According to transition-state theory on optB88-vdW//r2SCAN+rVV10, SiHCl3 adsorbed on amorphous SiO2 with 4.1 OH per nm² (1.45 nm² cell, gas at 10 Pa) (remark: not checked against measurements; one patch of a glass that a learned potential made; the slab has a lower form) has a log10 θ$_{eq}$ of the intact molecule at 250 °C, neglecting reactions of -4.9. At the transition-state theory on HSE06-D3(BJ)//r2SCAN+rVV10 level, bis(cyclopentadienyl)ruthenium adsorbed on a full inhibitor layer of acetic acid (bound by AcOH + NH2* → C2H3O2* + NH3; 4.3 per nm²) on a-Si$_{3}$N$_{4}$ surface bearing 4.3 NH$_{2}$ groups and 4.3 NH groups per nm² (1.16 nm² cell, gas at 10 Pa) (remark: not checked against measurements; one patch of a glass that a learned potential made; the slab has a lower form; with estimated vibrations) shows a log10 θ$_{eq}$ of the intact molecule at 250 °C, neglecting reactions of -5.4. At the transition-state theory on rev-vdW-DF2//r2SCAN+rVV10 level, methanethiol adsorbed on bare W(110) slab (1.13 nm² cell, gas at 10 Pa) (remark: this method missed its lab check on desorption) shows a log10 θ$_{eq}$ of the intact molecule at 250 °C, neglecting reactions of 0.0. At the transition-state theory on r2SCAN+rVV10 level, MoCl5 adsorbed on a full inhibitor layer of trimethoxy(propyl)silane (bound by Si(nPr)(OMe)3 → SiC6H15O3* + ½ H2; 1.9 per nm²) on bare Ru(0001) slab (1.57 nm² cell, gas at 10 Pa) (remark: not checked against measurements; the inhibitors move aside, over an unknown barrier; with estimated vibrations) shows a log10 θ$_{eq}$ of the intact molecule at 400 °C, neglecting reactions of 0.0.